1. rhombohedral MgScHfTiO<sub>6</sub> (R3, No. 146): r²SCANh maximum local magnetic moment 0.64 Bohr magnetons, volume magnetization μ<sub>0M</sub> 0.00 T, FM stabilisation energy against the most favourable competing order -2 meV per magnetic atom